Computed values

At the level of a mean-field microkinetic model on r²SCAN+rVV10//rev-vdW-DF2 (worse than guessing on published processes), thermal ALD of Cu on Cu(111) from Cu(P(CH3)3)Cp, then O3 (doses: 10 Pa for 2 s then 100 Pa for 10 s, with 5 s purges) (remark: this model missed its lab check; the growth of metal is probably false, as such processes give oxides; the precursor already loosens a ligand as it lands; the model has no sink for the precursor's carbon, so any that stays limits growth; saturation is unsure, as dense layers rebuild the surface; self-limited growth) shows a net Cu loading per cycle at T = 300 °C of 5.5 atoms/nm² and a net Cu loading per cycle at T = 400 °C of 5.6 atoms/nm².